Computed values

HSE06+D3(BJ) gives Hf3S4Se2 (P3m1) (remark: without LO-TO splitting) a highest zone-center phonon frequency of 341 cm-1.